tantalum monophosphide (TaP) [I4₁md, #109], isolated [110] nanowire with a diameter of 0.92 nm, made, modeled as a periodic Ta₁₀P₁₀ cell of 20 atoms by DFT-r2SCAN -> g(EF), electronic density of states per atom at the Fermi level 0.312 states/(eV atom)
gaseous SnF(NH2)2⁺, singlet, cation of: diamidofluorotin by ωB97X-D3(BJ) -> zero-point energy 1.444 eV, ω_min (harmonic) 126 cm-1, harmonic wavenumber of the highest-frequency mode 3690 cm-1
CH₂CC(a) → CHCC(a) + H(a) step on the C49-TiSi₂(021) slab terminated by Si (bulk cell with a < c < b) by harmonic transition-state theory on rev-vdW-DF2 (remark: this method missed its lab check on barriers) -> 200 °C forward rate constant, log10(k/s⁻¹) 4.6, 300 °C forward rate constant, log10(k/s⁻¹) 6.0, 400 °C forward rate constant, log10(k/s⁻¹) 7.0, log10 of the reverse rate coefficient in s⁻¹ per surface site at 300 °C, for unit coverages of the reacting species 3.7
wurtzite ZnO with substitutional Li on 8.33% of cations, charge-compensated by O vacancies on 4.17% of the O sublattice, zero stress, single Zn₄₄Li₄O₄₆ SQS, monodomain state by DFT-HSE06 (remark: the same calculation in r2SCAN+rVV10 missed its lab check) -> piezoelectric charge constant d33 10.8 pm/V, piezoelectric charge constant d31 -5.1 pm/V, piezoelectric charge constant d15 -10.5 pm/V, d33,f (clamped film, along c) 6.03 pm/V
H(ads) on bare Ti(0001), atomic adsorption, 0.84 adsorbates per nm² by vdW-DF2 (remark: the same calculation in r2SCAN+rVV10 missed its lab check) -> E_ads (negative for stable adsorption) -3.44 eV, energy of adsorption from half an isolated H₂ molecule -0.99 eV
t-HfO₂ (101) slab in vacuum (P42/nmc, 6 cation layers), indexed on a 3.6 × 3.6 × 5.2 Å cell, bare, doped with 1 Ce for Hf per 45 Å² cell, dopants in the second cation layer by PBEsol on r2SCAN+rVV10 geometries (remark: not checked against measurements; the doped film is only metastable) -> solution energy (taking up fluorite CeO2 and giving off monoclinic HfO2) 0.293 eV per Ce, change in the vacuum level difference across the slab relative to the undoped slab (surface closer to the dopants minus surface farther away) -0.01 eV
wurtzite ZnO with Sr on 4.17% of the cation sites, stress-free, one quasi-random Zn46Sr2O48 cell, uniform polarization reversal through the layered hexagonal structure by r2SCAN+rVV10 -> transition-state volume per cation 23.02 Å³, c/a ratio in the transition-state geometry 1.307, calculated bandgap energy (at the transition state) 1.48 eV
amorphous indium gallium zinc oxide with an atomic ratio of In:Ga:Zn = 3:1:2, Zn atom (bonded to 4 O; 3.16 Å from the defect) at interstitial H (charge +1; as a hydroxyl; nearest metals Zn at 2.4 Å, In at 2.5 Å, Ga at 2.6 Å, Ga at 2.9 Å and In at 2.9 Å) by DFT-r2SCAN (remark: such values missed their lab check; a learned potential made the glass; includes a lasting rearrangement of the glass) -> ⁶⁷Zn quadrupolar coupling constant C_Q -20.2 MHz, EFG tensor asymmetry 0.74
SiC adsorbed on the Si-terminated NbSi₂(101̄2) surface by rev-vdW-DF2 -> net Bader charge of the adsorbate -1.77 e, adsorption-induced work function change at a coverage of one adsorbate per 1.53 nm² -0.06 eV, top harmonic vibrational frequency of the adsorbed species 761 cm-1
a-SiBCN (8 at.% H, Si₂₈B₂₄N₅₄C₈H₁₀ supercell), reaction Si-N + H2 → Si-H + H-N of one molecule with one Si-N bond, at one 1.97 Å bond picked for a low transition state, with the attacked Si bonded to 4 N, and the leaving N to 1 B and 3 Si at angles of 82°, 106° and 126° to the bond, in the product by r2SCAN+rVV10 (remark: the glass is a bond-switching model) -> d(Si–N) between the attacked and leaving atoms 2.83 Å, d(Si–H) between the attacked atom and the attacking atom from the molecule 1.52 Å, interatomic distance between the reacting molecule's attacking H and the migrating H 1.33 Å, d(N_leaving–H_transferred) 1.05 Å
amorphous indium gallium zinc oxide with an atomic ratio of In:Ga:Zn = 1:1:4, O atom (bonded to 1 In and 3 Zn; 3.41 Å from the defect) at interstitial H (charge +1; as a hydroxyl; nearest metals Zn at 2.3 Å, Ga at 2.5 Å, Zn at 2.5 Å, In at 2.6 Å and Zn at 2.9 Å) by LAK on r2SCAN geometries (remark: such values missed their lab check; a learned potential made the glass; includes a lasting rearrangement of the glass) -> C_Q (e²qQ/h) of ¹⁷O -2.46 MHz
monolayer In₂Se₃ with the α-In₂Se₃-type structure, at +2% biaxial strain, in a form with sixfold metals and the middle anion moved towards a lower metal, on the polar form's lattice by DFT-PBEsol (remark: not checked against measurements) -> energy relative to the polar form 51.48 meV per 5-atom cell
amorphous indium gallium zinc oxide with an atomic ratio of In:Ga:Zn = 1:1:2, In atom (bonded to 5 O at 2.07 to 2.27 Å), quenched sample no. 5, free of defects by HSE06 on r2SCAN geometries (remark: such values missed their lab check, which had only other elements; a learned potential made the glass) -> C_Q(¹¹⁵In) -192 MHz
titanium-doped HfO₂ in the polar Pca2_1 phase, Ti on 6.25% of cation sites, (001) film, -1% biaxial strain, Hf₃₀Ti₂O₆₄ SQS cell, homogeneous polarization switching via Pbcm with O crossing the cation planes by DFT (LDA) (remark: the same calculation in r2SCAN+rVV10 missed its lab check; real films switch at far lower fields) -> Ec,int from the path's maximum slope, forward direction 20.0 MV/cm, intrinsic coercive field from max. dE/dP along the path, backward switching 19.6 MV/cm
gas-phase dissociation ZnMe(CH2tBu) → ZnMe + CH2tBu by ωB97M-V//ωB97X-D3(BJ) (remark: not checked against measurements) -> ΔE_diss(0 K) 3.04 eV
zinc-blende GeSi [F-43m], As on Si's site by DD-RSH-CAM (remark: this method missed its lab check) -> maximum stable charge state 1 e, lower end of the stable charge-state range 0.00 e